HSE06 (relaxed in HSE06) + transition-state theory with r2SCAN prefactors gives oxygen vacancy in amorphous mixed In–Ga oxide, metal ratio In:Ga = 3:1 (180-atom sample no. 6) (remark: a learned potential made the glass; not checked against measurements; corrected for the glass's own relaxation) a log10 of the diffusivity's Arrhenius prefactor in cm²/s (charge +2, 100 to 400 °C) of -0.9.
HSE06 (relaxed in HSE06) + transition-state theory with r2SCAN prefactors predicts that oxygen vacancy in amorphous mixed In–Ga oxide, metal ratio In:Ga = 1:1 (180-atom sample no. 1) (remark: a learned potential made the glass; not checked against measurements) has a log10 of the diffusivity's Arrhenius prefactor in cm²/s (charge +2, 100 to 400 °C) of -1.6.
HSE06 + transition-state theory with r2SCAN prefactors gives hydrogen interstitial defect in a-In-Ga-O, In/Ga = 1/5 (180-atom sample no. 4) (remark: a learned potential made the glass; the activation energy is too high, to judge by measurements) a log10 of the diffusivity's Arrhenius prefactor in cm²/s (charge +1, 100 to 400 °C) of -1.3.